Computed values

- PdSi (space group Pnma), Pd excess of 0.2 at.%: RPBE + dilute-defect thermodynamics (remark: the same calculation in r2SCAN missed its lab check on diffusion in compounds; a lower path may exist) effective activation energy of Pd vacancy diffusion along the c axis at 300 °C (formation + migration) 3.53 eV, effective activation energy for diffusion along c via the Pd antisite-vacancy pair at 300 °C (formation + migration) 1.24 eV, effective activation energy for diffusion along c via the Si antisite-vacancy pair at 300 °C (formation + migration) 6.00 eV, effective activation energy for divacancy-mediated diffusion along the c axis at 300 °C (formation + migration) 2.20 eV